Simulation summary

Formula, Symmetry, Theory, Volume per atom [Å^3/atom]
Co4Pt3Cu5, "Pmm2, orthorhombic", PBE, 12.8